Simulation summary

## ZrTa2C2 (Cm)
r²SCAN results
heat of formation: -0.8 eV atom⁻¹

## Mo2O5 (C2/m)
r²SCAN+U results
heat of formation: -1.9 eV atom⁻¹

## Mo3Fe2 (P4/mbm), treated as non-magnetic
r²SCAN results
heat of formation: 0.5 eV atom⁻¹

## LaFe4Al8 (I4/mmm)
r²SCAN results
heat of formation: -0.3 eV atom⁻¹